Computed values

compound & symmetry & system & functional & remark & surface energy γ [J/m^2] \\
\hline
Pb4SnS3Se2 & Cm & (010) surface, 6.3 Å film & HSE06 & - & 0.39 \\
NaLi$_2$CrO$_4$(100) surface & I$\bar{4}$2m & t$_{film}$ = 12.5 Å & r2SCAN & - & 0.76 \\
MgGa$_2$Al$_2$(100) surface & I4/mmm & t$_{film}$ = 10.3 Å & rMS-RPBEl & doubtful: it includes the strain energy of another functional's geometry & 0.79 \\
AcZnAsO(101) surface & P4/nmm & t$_{film}$ = 11.3 Å & HSE06 & - & 0.77 \\
Na$_2$ScO$_6$I(11$\bar{2}$0) surface & R$\bar{3}$ & t$_{film}$ = 8.2 Å & r2SCAN & - & 1.53 \\
Nb$_6$Mo(100) surface & C2/m & t$_{film}$ = 5.1 Å & PET-OMAD-S (machine-learned potential) & - & 2.45 \\
SrMgPtGa$_2$(100) surface & Imm2 & t$_{film}$ = 6.5 Å & TM & doubtful: it includes the strain energy of another functional's geometry & 1.11 \\
Sr2ZnGeN & P21/m & (010) surface, 3.8 Å film & PBEsol & - & 0.70 \\
Ta$_4$Rh(110) surface & I4/m & t$_{film}$ = 5.0 Å & PBEsol & - & 3.51 \\
ordered Cd$_{0.4}$Zn$_{0.6}$S$_{0.2}$Se$_{0.8}$(100) surface & C2 & t$_{film}$ = 13.7 Å & HISS & doubtful: it includes the strain energy of another functional's geometry & 0.78 \\
MgYHgTl(110) surface & F$\bar{4}$3m & t$_{film}$ = 7.6 Å & HISS+SOC & doubtful: it includes the strain energy of another functional's geometry & 0.80 \\
MgSc$_4$PdCu$_2$(11$\bar{2}$0) surface & R$\bar{3}$m & t$_{film}$ = 4.7 Å & LDA & doubtful: it includes the strain energy of another functional's geometry & 1.46 \\
cesium hexafluoroplatinate(IV) & P$\bar{3}$m1 & (10$\bar{1}$0) surface, t$_{film}$ = 10.7 Å & r2SCAN & - & 0.22 \\
Ru$_2$Si(001) surface & C2/m & t$_{film}$ = 21.7 Å & HSE06 & doubtful: it includes the strain energy of another functional's geometry & 2.51 \\
Au2GeSb & R-3m & (11-20) surface, 4.0 Å film & r2SCAN+SOC & doubtful: it includes the strain energy of another functional's geometry & 0.64 \\
MgRh$_2$In(110) surface & Fm$\bar{3}$m & t$_{film}$ = 4.4 Å & PET-OMAD-S (machine-learned potential) & - & 1.59 \\
CsPbBiCl$_6$(11$\bar{2}$0) surface & P312 & t$_{film}$ = 11.0 Å & PBEsol+D3(BJ) & doubtful: it includes the strain energy of another functional's geometry & 0.27 \\
Fe$_5$Co$_3$PtNi(110) surface & P4mm & t$_{film}$ = 3.8 Å & PET-OMat-S (machine-learned potential) & - & 2.19 \\
Sr$_6$Sb$_3$O$_2$(101) surface & I4/mmm & t$_{film}$ = 14.6 Å & r2SCAN & - & 0.57 \\
Co4PtNi & P6/mmm & (11-20) surface, 4.0 Å film & HSE06 & doubtful: it includes the strain energy of another functional's geometry & 1.67 \\
ordered In$_{0.5}$Al$_{0.5}$Sb(100) surface & P$\bar{4}$m2 & t$_{film}$ = 11.2 Å & PBEsol+D3 & doubtful: it includes the strain energy of another functional's geometry & 0.69 \\
Ti2Ga3 & P4/m & (100) surface, 9.3 Å film & HSE06 & doubtful: it includes the strain energy of another functional's geometry & 1.72 \\
YCu$_4$P$_2$(001) surface & P4$_2$/mnm & t$_{film}$ = 5.6 Å & r2SCAN & - & 1.35 \\
Cs$_2$RbI$_3$(100) surface & Immm & t$_{film}$ = 10.6 Å & HSE12s & doubtful: it includes the strain energy of another functional's geometry & 0.15 \\
VRhNiZn(110) surface & P4mm & t$_{film}$ = 5.7 Å & r2SCAN & - & 2.19 \\
Fr$_2$Tl$_3$I$_5$(010) surface & C2/m & t$_{film}$ = 7.6 Å & HSE06 & - & 0.12 \\
Fe$_2$Co$_3$Ge(10$\bar{1}$0) surface & P$\bar{3}$m1 & t$_{film}$ = 10.3 Å & PBEsol & - & 2.40 \\
Pd3Sb2 & Ibam & (010) surface, 10.9 Å film & HSE06 & doubtful: it includes the strain energy of another functional's geometry & 0.63 \\
Y2Pd2In & P4/mbm & (100) surface, 11.5 Å film & r2SCAN & - & 1.40 \\
HfTi$_5$In$_6$(001) surface & Immm & t$_{film}$ = 19.0 Å & HSE12 & doubtful: it includes the strain energy of another functional's geometry & 1.55 \\
Y$_2$IrNi(100) surface & P2$_1$/m & t$_{film}$ = 5.2 Å & optPBE-vdW & doubtful: it includes the strain energy of another functional's geometry & 1.06 \\
CdHg2Te3 & Cc & (010) surface, 6.9 Å film & r2SCAN & - & 0.22 \\